Calculated properties

Au₈Co in I4/mmm, (100) slab, film thickness 17.4 Å / r2SCAN+rVV10 (remark: not the ground state) / work function: 5.03 eV
C₃Hf₄ in R3̄m / DFT-HSE06 / theoretical band-gap energy: 0.00 eV
CaLaCo4P4 in P4/mmm, (101) surface, 10.6 Å film / vdW-DF-C09 (remark: doubtful) / work function: 4.41 eV
MgScPt in P-62m, (10-10) surface, 18.4 Å film / r2SCAN+SOC (remark: doubtful: it includes the strain energy of another functional's geometry) / E_surf: 1.32 J m⁻²
IrRh₂ in I4₁/amd, (001) slab, film thickness 17.1 Å / DFT-HSE06 / theoretical band-gap energy: 0.00 eV
Cu₅Ni in Amm2 / DFT (LDA) / DOS near E_F (about ±0.2 eV): 0.446 states/eV per atom
CoAuCu4Sn6 in C2/m, (100) surface, 6.2 Å film / DFT-PBEsol / work function: 4.43 eV
CoCu₂Pt₃ in Pmm2, (110) slab, film thickness 8.7 Å / PET-OMat-S (machine-learned potential) / E_surf: 1.52 J m⁻²
GeP in R3m, sheet, 4 layers / r2SCAN+D3(BJ) / mean nearest-neighbor separation: 2.334 angstrom / thickness between the outermost atoms: 27.68 angstrom / mean spacing of neighbouring layers: 7.708 angstrom
BCuO₂ in I4̄2d, Al dopant on a B site, site fraction 1/10 / DFT (LDA) / theoretical max. energy gap near E_F: 0.673 eV / theoretical energy gap between occupied and unoccupied states: 0.673 eV
As₄In₇Sb₃ in R3, Si dopant on an As site (site 2 of 2), site fraction 1/8 / DFT-r2SCAN / energy of substitution: 1.64 eV
Cu₂S₄SnZn in I4̄, Na dopant on a Zn site, site fraction 1/4 / DFT-r2SCAN (remark: doubtful) / energy of substitution: 0.19 eV
SnS2, sheet / HSE06@PBE / theoretical band-gap energy: 2.45 eV
SnV₃ in P4/mmm, neutral vacant Sn site, 32-site supercell / DFT-PBEsol / DOS near E_F (about ±0.4 eV): 1.020 states/eV per atom
AlO₄W in C2/m, Au dopant on a W site, site fraction 1/6 / DD-PBE0 (remark: doubtful) / theoretical max. energy gap near E_F: 1.937 eV
Al₃Au₂Hf₂IrZr in Amm2 / DFT-PBEsol / theoretical band-gap energy: 0.00 eV
AuSn in Pnma, (010) slab, film thickness 10.7 Å / PET-OMat-S (machine-learned potential) / E_surf: 0.48 J m⁻²
InO₂Sc₃ in Pmmn, neutral vacant O site, 24-site supercell / DFT-r2SCAN / DOS near E_F (about ±0.4 eV): 0.435 states/eV per atom
Au₃CuIn in P2₁/c, (001) slab, film thickness 12.5 Å / r2SCAN+SOC (remark: doubtful) / DOS near E_F (about ±0.2 eV): 0.281 states/eV per atom
Pd₈Sn in I4/mmm / SevenNet-l3i5 (machine-learned potential) / V/N: 16.0 Å³ per atom
Bi₂CaCdN₂Sr₄ in P4/mmm / DFT-PBEsol / bulk modulus B: 53 GPa
CuF₆Ni in R3̄, (112̄0) slab, film thickness 7.3 Å / DFT-r2SCAN (remark: doubtful) / net spin moment: 0.21 μB/atom
HfP₂Sr in R3m, (112̄0) slab, film thickness 7.6 Å / DFT-HSE06 / ionization potential: 3.79 eV
Zr2IrP in P21/m, (010) surface, 5.7 Å film / DFT (LDA) / work function: 3.46 eV
BaSr₂Zn, film, in (110) orientation,, around 8 Å in thickness, indices relative to the ordered structure's axes, outermost Ba exchanged for K / DFT-r2SCAN / work function: 2.47 eV
Ag₆CaLa₂ in P6/mmm / DFT-r2SCAN / E_f: -0.27 eV atom⁻¹
V7Rh in I4/mmm, Zr substituting for V (next to 1 Rh and 13 V), 1 in 28 / PET-OMat-S (machine-learned potential) / energy of substitution: 1.29 eV
In4AlP3SbAs in Cm / DFT-PBEsol / E_f: -0.20 eV atom⁻¹
AsGe₃LaRh₆ in P6̄m2, Zn dopant on a Ge site, site fraction 1/9 / HSEsol / DOS near E_F (about ±0.4 eV): 0.273 states/eV per atom
YFe4As2 in P42/mnm, (100) surface, 3.6 Å film / HISS / theoretical band-gap energy: 0.00 eV
MnO₆Sc₂Ti in R3, Ag dopant on a Mn site, site fraction 1/4 / DFT-r2SCAN / a-axis length: 5.260 angstrom / lattice constant c: 14.14 angstrom / mean distance between the dopant and its 3 nearest neighbours: 2.200 angstrom / volumetric strain based on volume per atom: 0.567 %
C₃Sc₄ in I4̄3d, W dopant on a Sc site, site fraction 1/16 / TASK / R at 589 nm: 41.00 % / extinction coefficient at 589 nm: 1.288 / n(193 nm): 2.035 / extinction coefficient at 193 nm: 1.701